With HSE06, we obtain for SbSe2 (C2/m, No. 12) a calculated band gap of 1.22 eV. Calculations on AlCu2BO4 (I-4, No. 82) with HSE06 yield a calculated band gap of 2.17 eV. With HSE06, we obtain for HgAg2GeSe3S (Cm, No. 8) a calculated band gap of 0.83 eV. With HSE06, we obtain for NaKCl2 (R-3m, No. 166) a calculated band gap of 6.38 eV. With r2SCAN+U, we obtain for Ti2Fe4O9 (P1, No. 1) a calculated band gap of 1.41 eV. With r2SCAN+rVV10, we obtain for hexagonal perovskite NiBaO3 a calculated band gap of 1.62 eV. Calculations on SrCd15Zn16Se32 (I-4m2) with HSEsol yield a calculated band gap of 1.79 eV. Calculations on spinel CdY2S4 (Fd-3m, No. 227) (start: r²SCAN) with GW (G0W0 from r2SCAN) yield a calculated band gap of 2.70 eV.